First-principles data

When the reaction Nb-O + HF → Nb-F + H-O of one molecule with one Nb-O bond in Nb2O5 (amorphous) (for cleavage of one 3.99 Å bond selected for a low transition-state energy, where the attacked Nb has 6 O neighbors and the departing O has 2 Nb neighbors, with angles of 55° and 167° to the bond at that O) is calculated with PBE0-D3(BJ) on r²SCAN+rVV10 geometries (remark: a learned potential made the glass; the molecule falls apart with no barrier; the attacked bond doesn't fully break), the calculated gap of the cell at Γ (in the product) is 4.87 eV. When the reaction Ge-Ge + CH3OH → Ge-OCH3 + H-Ge of one molecule with one Ge-Ge bond in GeSe (amorphous) (scission of a representative 2.72 Å Ge–Ge bond, attacked end attached to 2 Se and 1 Ge, leaving end to 2 Se and 2 Ge at 114°, 115° and 127° relative to the scissile bond) is calculated with r²SCAN+rVV10 (remark: a learned potential made the glass), the calculated gap of the cell at Γ (before the molecule comes) is 1.00 eV, the calculated gap of the cell at Γ (with the molecule beside it, before it reacts) is 1.09 eV, the calculated gap of the cell at Γ (at the transition state) is 1.06 eV and the calculated gap of the cell at Γ (in the product) is 1.17 eV. We ran PBE0-D3(BJ) on r²SCAN+rVV10 geometries on the reaction Si-O + CH3OH → Si-OCH3 + H-O of one molecule with one Si-O bond in amorphous SiOCN (hydrogen content 11 at.%, cell composition Si40O40N18C10H14) (one bond chosen as representative, 1.64 Å long, coordination 2 O + 2 C at the attacked Si and 2 Si at the leaving O, angle at that O 120°) (remark: the glass is a bond-switching model) and found that its calculated gap of the cell at Γ (before the molecule comes) is 6.04 eV and its calculated gap of the cell at Γ (with the molecule beside it, before it reacts) is 6.03 eV. When the reaction P-O + HBr → P-Br + H-O of one molecule with one P-O bond in amorphous phosphosilicate with a 1:8 phosphorus-to-silicon atom ratio (represented by Si32P4O74) (single representative site, bond length 1.56 Å, bond angle 127° at the leaving O, nearest neighbors 4 O for the attacked P and 1 P and 1 Si for the leaving O) is calculated with r²SCAN+rVV10 (remark: the glass is a bond-switching model; the highest of 2 saddles; a higher saddle may lie on the way), the calculated gap of the cell at Γ (at the transition state) is 5.13 eV.